Calculated properties

Rh(100) with adsorbed CO
functional: rev-vdW-DF2
nearest surface Rh distance from adsorbate C: 2.02 angstrom
adsorbate C–O bond length: 1.17 angstrom